DFT results

- MgZnSe2 [I-42d]: DFT-PBEsol mean atomic volume 24.2 A^3/atom
- Mg₄ZrNb₃N₈ [R-3m], neutral Nb monovacancy (VNb), 32-atom cell: DFT-HSE06 electronic density of states near the Fermi level (within about 0.4 eV) 0.095 states/eV per atom
- CdSn₃At₈ [Pm]: DFT-HSE06 (remark: doubtful: it includes the strain energy of another functional's geometry) mixing enthalpy with respect to R-3m CdAt₂ and R-3m SnAt₂ 5.980 meV atom⁻¹
- Pt₄Cu₃Al(1 0 0) surface [C2/m], 3.9 Å film: DFT-PBEsol surface energy per unit area 2.13 J m⁻²
- Sc₅SeS₅ [P-1]: DFT-HSE06 (remark: doubtful: it includes the strain energy of another functional's geometry) E_f -2.07 eV per atom
- CaGa₂Al₂(1 0 0) surface [P4/nmm], 4.3 Å film: WC E_vac − EF 3.92 eV
- Ca₂CdBi₂ [Cmc2₁]: DFT-PBEsol (remark: without LO-TO splitting) maximum zone-center phonon frequency (no LO-TO splitting) 219 cm⁻¹
- Ir₂AuZn₄ [Cmmm], neutral Ir monovacancy (VIr), 28-atom cell, from the pure elements: r2SCAN+D3(BJ)-ATM+SOC defect formation enthalpy ΔHf 1.21 eV